The band of the Si-O stretch of OH bonded to Si (mixed with the bend of OH bonded to Si; the lower in wavenumber of 2 such; one mode per cell) at the reacting site after the step Hf-O-H* + SiH3(NiPr2) → Hf-O-SiH3* + HNiPr2 (earlier: HfCl4 binds at O-H and loses Cl as HCl, then H2O replaces the grafted group's Cl with OH, releasing HCl (three times)) on α-cristobalite SiO2(101) with a single-silanol density of 4.9 nm⁻² (in-plane cell area of 1.6 nm²) was studied in rev-vdW-DF2 (remark: such values missed their lab check in r2SCAN+rVV10; the product may have lower forms), where its harm. freq. equals 902 cm⁻¹.